DFT results

Crystal, Symmetry, Functional, Result
Sc2Si9B36C, Cm, r²SCAN, mean Bader charge on scandium atoms 1.78 e; mean Bader charge on silicon atoms 1.18 e; mean Bader charge on boron atoms -0.32 e; mean Bader charge on carbon atoms -2.52 e
RbCr3S5, C2/m, r²SCAN, mean Bader charge on rubidium atoms 0.82 e; mean Bader charge on chromium atoms 1.40 e; mean Bader charge on sulfur atoms -1.01 e
NbCoAs2, Pnma, r²SCAN, mean Bader charge on niobium atoms 1.23 e; mean Bader charge on cobalt atoms 0.08 e; mean Bader charge on arsenic atoms -0.66 e
barium fluorotitanate, Fm-3m, r²SCAN, mean Bader charge on barium atoms 1.79 e; mean Bader charge on titanium atoms 2.57 e; mean Bader charge on fluorine atoms -0.73 e
Sc3NiGa3, C2/m, r²SCAN, mean Bader charge on scandium atoms 1.54 e; mean Bader charge on nickel atoms -1.06 e; mean Bader charge on gallium atoms -1.18 e
PuBO3, P2_1/m, r2SCAN+U, mean Bader charge on plutonium atoms 2.23 e; mean Bader charge on boron atoms 2.40 e; mean Bader charge on oxygen atoms -1.54 e
CaBi2O4, R-3m, r2SCAN+rVV10, mean Bader charge on calcium atoms 1.65 e; mean Bader charge on bismuth atoms 1.74 e; mean Bader charge on oxygen atoms -1.28 e
La4Ru2In, P1, r²SCAN, mean Bader charge on lanthanum atoms 1.05 e; mean Bader charge on ruthenium atoms -1.60 e; mean Bader charge on indium atoms -1.01 e
Ba2Cu2FeO6, C2/m, r2SCAN+U, mean Bader charge on barium atoms 1.58 e; mean Bader charge on copper atoms 0.98 e; mean Bader charge on iron atoms 1.96 e; mean Bader charge on oxygen atoms -1.18 e
BaPdF4, I4/mcm, r²SCAN, mean Bader charge on barium atoms 1.75 e; mean Bader charge on palladium atoms 1.13 e; mean Bader charge on fluorine atoms -0.72 e
NH4TiOF3, Pma2, r2SCAN+rVV10, mean Bader charge on nitrogen atoms -1.15 e; mean Bader charge on hydrogen atoms 0.51 e; mean Bader charge on titanium atoms 2.46 e; mean Bader charge on oxygen atoms -1.14 e; mean Bader charge on fluorine atoms -0.73 e
orthorhombic perovskite iron titanium trioxide, -, r2SCAN+U, mean Bader charge on iron atoms 1.48 e; mean Bader charge on titanium atoms 2.40 e; mean Bader charge on oxygen atoms -1.29 e
RbPbCoCl5, C2/c, r2SCAN+U+rVV10, mean Bader charge on rubidium atoms 0.88 e; mean Bader charge on lead atoms 1.35 e; mean Bader charge on cobalt atoms 1.24 e; mean Bader charge on chlorine atoms -0.69 e
Hf3Ir2In3, P-62m, r²SCAN, mean Bader charge on hafnium atoms 1.63 e; mean Bader charge on iridium atoms -1.97 e; mean Bader charge on indium atoms -0.31 e
Ca5Au2Ga2, Cmce, r²SCAN, mean Bader charge on calcium atoms 1.35 e; mean Bader charge on gold atoms -1.72 e; mean Bader charge on gallium atoms -1.65 e
YMn6Ge6, P6/mmm, r²SCAN, mean Bader charge on yttrium atoms 1.62 e; mean Bader charge on manganese atoms 0.26 e; mean Bader charge on germanium atoms -0.53 e